Simulation summary

compound; symmetry; case; functional; average isomer shift relative to CaSnO₃ or SnO₂ [mm/s]
hexagonal Co₆Sn₄B; P6₃/mmc, no. 194; 119Sn Mössbauer spectroscopy; r²SCAN; 1.62
orthorhombic Ca₄IrSn₈; Pmm2, no. 25; 119Sn Mössbauer spectroscopy; r²SCAN; 2.24
tetragonal La₅Ir₄Sn₁₀; P4/mbm, no. 127; 119Sn Mössbauer spectroscopy; r²SCAN; 1.90
monoclinic La₂AuSn₂; C2/m, no. 12; 119Sn Mössbauer spectroscopy; r²SCAN; 1.89
tetragonal LaNiZnSn₂; P4/nmm, no. 129; 119Sn Mössbauer spectroscopy; r²SCAN; 1.75
monoclinic Sn₃MoF₉; Cc, no. 9; 119Sn Mössbauer spectroscopy; r²SCAN; 3.42
orthorhombic CaCuSn₄; Cmcm, no. 63; 119Sn Mössbauer spectroscopy; r²SCAN; 2.39
monoclinic CaZn₂Sn₂; P2₁/m, no. 11; 119Sn Mössbauer spectroscopy; r²SCAN; 2.01
tetragonal Ca₂Ag₃GaSn₄; P4̄m2, no. 115; 119Sn Mössbauer spectroscopy; r²SCAN; 2.00
tetragonal Pt₁₂Sn₃Bi; P4/mmm, no. 123; 119Sn Mössbauer spectroscopy; r²SCAN; 1.37
tetragonal Sr₂MgZn₄Sn₃; P4̄m2, no. 115; 119Sn Mössbauer spectroscopy; r²SCAN; 1.80
tetragonal Sr₂Ir₄Sn₃Sb; P4̄m2, no. 115; 119Sn Mössbauer spectroscopy; r²SCAN; 1.58
monoclinic Ni₂Sn₅; C2/c, no. 15; 119Sn Mössbauer spectroscopy; r²SCAN; 2.33
orthorhombic Ca₂In₃Sn₃; Pmmm, no. 47; 119Sn Mössbauer spectroscopy; r²SCAN; 2.50
monoclinic MnSn₂F₁₁; C2, no. 5; 119Sn Mössbauer spectroscopy; r²SCAN; -0.33
orthorhombic Nb₁₂GaSn₃; Pmmm, no. 47; 119Sn Mössbauer spectroscopy; r²SCAN; 1.40
Y3Co6Sn5; Immm; 119Sn Mössbauer spectrum; r²SCAN; 1.70
SrIn6Sn4; P-6m2; 119Sn Mössbauer spectrum; r²SCAN; 2.41
tetragonal La₂MgAg₃Sn₄; P4̄m2, no. 115; 119Sn Mössbauer spectroscopy; r²SCAN; 1.92
monoclinic RhIr₂Sn₄; C2/m, no. 12; 119Sn Mössbauer spectroscopy; r²SCAN; 1.88
monoclinic La₃Co₄Sn₄; C2/m, no. 12; 119Sn Mössbauer spectroscopy; r²SCAN; 1.74
orthorhombic Ce₃RuSn₆; Cmcm, no. 63; 119Sn Mössbauer spectroscopy; r²SCAN; 2.08
monoclinic Co₂Sn₃; C2/c, no. 15; 119Sn Mössbauer spectroscopy; r²SCAN; 2.06
ZnSn2Se4; C2; 119Sn Mössbauer spectrum; r2SCAN+rVV10; 2.58